DFT results

Within r2SCAN on HSE06 geometries, the (O_N + Zr_Al) complex in wurtzite aluminum nitride (space group P6_3mc) (charge 0, spin 1, about Cs symmetry, nucleus: Al with 1 O at 1.82 Å and 3 N at 1.85 to 1.88 Å, 3.21 Å from the atom with the most spin, mean of 2 alike) (remark: the ground state is unsure) is found to have an aluminum-27 nuclear quadrupole coupling eQV_zz/h of 8.74 MHz and a net spin within the atom's Voronoi cell of 0.008 electrons.
Within r2SCAN on HSE06 geometries, the (F_O + Mg_Al) complex in θ-aluminum oxide (charge -1, spin 1/2, on the O site with 3 Al at a mean 1.83 Å and the Al site with 6 O at a mean 1.93 Å, about C1 symmetry, nucleus: Al with 6 O at 1.78 to 2.04 Å, 3.23 Å from the atom with the most spin) (remark: this charge is never the stable one) is found to have an aluminum-27 nuclear quadrupole coupling eQV_zz/h of -8.12 MHz and a net spin within the atom's Voronoi cell of 0.014 electrons.